[DFT-PBEsol] polar orthorhombic (Pca21) HfO2 with Gd on 12.5% of the cation sites and compensating vacancies on 3.12% of the O sites, (001) film at +2% biaxial strain, one quasi-random Hf28Gd4O62 cell, lowest unconstrained path found for polarization reversal in 32 formula units (remark: not checked against measurements): switching barrier = 34.7 meV per formula unit
[DFT (LDA)] polar orthorhombic (Pca21) ZrO2 with La on 6.25% of the cation sites and F on 3.12% of the anion sites, stress-free, one quasi-random Zr30La2O62F2 cell, lowest unconstrained path found for polarization reversal in 32 formula units (remark: not checked against measurements; its saddle is one of uniform reversal): switching barrier = 30.0 meV per formula unit
[r²SCAN+rVV10] o-ZrO₂ (Pca2₁, polar) with 1.56% of O sites vacant and uncompensated, (001) film at -2% biaxial strain, Zr32O63 cell, lowest unconstrained path found for polarization reversal in 32 formula units (remark: not checked against measurements; the path passes a structure below both polar states; a path that begins at a vacancy wasn't tried): switching barrier = 27.7 meV per formula unit
[r²SCAN+rVV10] polar orthorhombic (Pca21) HfO₂ with Sc on 6.25% of the cation sites and compensating vacancies on 1.56% of the O sites, Hf₃₀Sc₂O₆₃ SQS (one configuration), (001) film strained biaxially by 0%, collective polarization reversal, anions crossing the cation planes, Pbcm-mediated (remark: not checked against measurements): switching barrier = 168.4 meV per formula unit, energy of the reversed state relative to the start, with the dopants left in place = 1.8 meV per formula unit, spontaneous polarization (half the charge switched along c) = 67.5 μC/cm²
[HSE06 on r²SCAN+rVV10 geometries] wurtzite-structure ZnO with 8.33% of its cation sites occupied by Be, (0001) film under -3% biaxial strain, one quasirandom Zn₄₄Be₄O₄₈ supercell, lowest of the unconstrained polarization-reversal paths found, 48 f.u. reversed (remark: not checked against measurements): switching barrier = 62.0 meV per formula unit
[DFT (r2SCAN)] polar orthorhombic (Pca21) ZrO2 with Sr on 6.25% of the cation sites and compensating vacancies on 3.12% of the O sites, (111) film at -2% biaxial strain, one quasi-random Zr30Sr2O62 cell, uniform polarization reversal with oxygen crossing the cation planes, through Pbcm (remark: not checked against measurements): switching barrier = 117.3 meV per formula unit, energy of the reversed state relative to the start, with the dopants left in place = 2.5 meV per formula unit, spontaneous polarization (half the charge switched along c) = 63.8 μC/cm²
[DFT (r2SCAN)] polar orthorhombic HfO₂ (No. 29) with 1.56% of the anions replaced by C and 1.56% of the O sites vacant to balance charge, homogeneous switching via polar/spacer layer exchange, stress-free Hf₃₂CO₆₂ cell (remark: not checked against measurements; another path to the same state is lower): switching barrier = 68.3 meV per formula unit
[r²SCAN+rVV10] polar orthorhombic (Pca21) Hf0.5Zr0.5O2 with Zn on 6.25% of the cation sites and W on 6.25% of the cation sites, stress-free, one quasi-random Hf14Zr14Zn2W2O64 cell, uniform polarization reversal through the tetragonal structure (remark: not checked against measurements): switching barrier = 38.6 meV per formula unit, energy of the reversed state relative to the start, with the dopants left in place = -4.0 meV per formula unit, spontaneous polarization (half the charge switched along c) = 52.7 μC/cm²